First-principles data

KLaTi$_2$O$_6$(100) surface [I$\bar{4}$2m, no. 121], 5.5 Å film / PBEsol / computed direct gap E$_g$,dir 3.197 eV